PBE gives CdPb$_{3}$S$_{2}$Te$_{2}$ (P4/mmm, #123) a ΔE$_{f}$ of -0.36 eV per atom.
MACE-MPA-0 (machine-learned potential) predicts that CN$_{5}$Ti$_{6}$ (P2/m, #10) (-1.5% uniaxial deformation along [010]) has an average volume per atom of 9.5 Å³/atom.
PET-OMat-S (machine-learned potential) gives AsB (P6$_{3}$/mmc, #194) an E − E$_{ZB}$ of 1033 meV/atom.
r2SCAN gives ordered Ga$_{0.25}$In$_{0.75}$Sb (Amm2, #38) (+1.2% uniaxial deformation along [010]) a computed energy gap of 0.00 eV.
MACE-MPA-0 (machine-learned potential) gives Au$_{4}$In$_{2}$Pd$_{3}$Sb$_{3}$ (P3m1, #156) a C$_{11}$ of 69.99 GPa, a C$_{12}$ of 72.67 GPa, a C$_{13}$ of 67.61 GPa, a C$_{33}$ of 91.62 GPa and a C$_{44}$ of -10.64 GPa.
PET-OMat-S (machine-learned potential) predicts that Hf$_{2}$N$_{5}$Nb$_{2}$Zr (Imm2, #44) has a lowest Γ-point phonon frequency excluding acoustic modes (imaginary reported as negative) of -157.5 1/cm.
PBEsol gives CuMgP (Pnma, #62) (+1% (100) biaxial strain) (remark: doubtful: the gap is so narrow that the bands may be crossed or inverted) a computed minimum direct band gap of 0.649 eV.
PBEsol gives AlB2As3 (P3m1) a polycrystalline shear modulus in the Voigt-Reuss-Hill approximation of 70.66 GPa, a Young's modulus (Voigt–Reuss–Hill average) of 172.4 GPa, a C$_{11}$ of 196.8 GPa, a C$_{12}$ of 43.05 GPa, a C$_{13}$ of 48.14 GPa and a C$_{33}$ of 258.5 GPa.
revTPSS predicts that ordered Ta$_{0.5}$Nb$_{0.5}$N (P3m1, #156) (at a pressure of 20 GPa) has a density of states within about 0.4 eV of the Fermi energy of 0.283 states/eV per atom.
r2SCAN gives MnNi$_{4}$O$_{8}$Zn$_{3}$ (C2/m, #12) a total magnetic moment per atom of 0.31 μ_B/atom.
GFN1-xTB (tight binding) predicts that C$_{7}$Sn (R3, #146) has a C$_{11}$ of 233.1 GPa, a C$_{12}$ of 547.0 GPa, a C$_{13}$ of 156.2 GPa, a C$_{33}$ of 919.7 GPa and a C$_{44}$ of 127.5 GPa.
PBE predicts that O$_{5}$TiW (I4mm, #107) (at a pressure of 20 GPa) has a computed minimum direct band gap of 0.973 eV.
SevenNet-l3i5 (machine-learned potential) gives rock-salt NTi (Fm$\bar{3}$m, #225) (+2.4% (001) biaxial strain) (remark: without LO-TO splitting) an ω$_{max}$(Γ) of 522 1/cm.
PBEsol+D3(BJ) predicts that cubic diamond (C) (+3% (110) biaxial strain) has a computed minimum direct band gap of 4.779 eV. When unstrained C (diamond, Fd-3m) is measured, the smallest direct gap is 7.3 eV (Γ25'v to Γ15c).
PBE gives Co$_{4}$Ge$_{7}$Zr$_{4}$ (I4/mmm, #139) a largest on-site spin moment of 0.000 Bohr magnetons.
PBE gives cubic BaF2 (Fm-3m) (+1.6% uniaxial strain along [111], other dimensions held) an energy relative to the unstrained structure of 1.301 meV/atom and a uniaxial stress (+ tensile, − compressive) of 1.300 GPa.
PBEsol gives IMgScTe$_{2}$ (P2/m, #10) a computed energy gap of 0.00 eV.
PBE gives NiPZr (P$\bar{6}$2m, #189) a computed energy gap of 0.00 eV.
PBEsol predicts that ordered Ba$_{0.5}$Sr$_{0.5}$TiO$_{3}$ (P4/mmm, #123) (+2.4% (110) biaxial strain) has an average volume per atom of 12.6 Å³/atom.
CHGNet 0.3.0 (machine-learned potential) predicts that ordered SrZr$_{0.5}$Ti$_{0.5}$O$_{3}$ (I4/m, #87) (sheared by +3.6% between the [100] and [001] axes) has an energy relative to the unstrained structure of 3.187 meV/atom and a shear stress of 2.132 GPa.
LDA predicts that K2SeCl3I3 (R3m) (at 2 GPa) has a computed minimum direct band gap of 0.987 eV.
HSE06 gives Ga$_{2}$N$_{3}$Sc (P6$_{3}$mc, #186) (cell parameters taken from Ga$_{2}$AlN$_{3}$) a computed energy gap of 3.96 eV.
PW91 gives Hf$_{2}$N$_{4}$Si (Pm, #6) (remark: doubtful: it includes the strain energy of another functional's geometry) a ΔE$_{f}$ of -1.15 eV per atom.
TPSS predicts that TiReFeIr (P4mm) (remark: doubtful: it includes the strain energy of another functional's geometry) has a ΔE$_{f}$ of -0.08 eV per atom.